First-principles data

Calculations on Zr2GeC in R3m (on the lattice of Ti2GeC) with MACE-MPA-0 (machine-learned potential) (remark: without LO-TO splitting) yield a top optical phonon of 665 cm⁻¹.
With LAK, we obtain for Mo1 S4 Zr1 in No. 6 (remark: doubtful: it includes the strain energy of another functional's geometry) an energy of formation of -1.1 eV per atom.
Calculations on Cs1 Rh1 S2 in No. 71 with PET-OMat-S (machine-learned potential) yield a shear modulus (Hill average) of 7.43 GPa, a Young's modulus (Hill average) of 20.24 GPa, a highest zone-centre vibration of the computed cell of 408.1 cm⁻¹, a Poisson's ratio (Hill average) of 0.362, a longitudinal speed of sound in a polycrystal of 2.878 km/s and a transverse speed of sound in a polycrystal of 1.337 km/s.
With r²SCAN, we obtain for wurtzite-derived Zn$_2$PN$_3$ (-1% [100] uniaxial strain) a static permittivity of 10.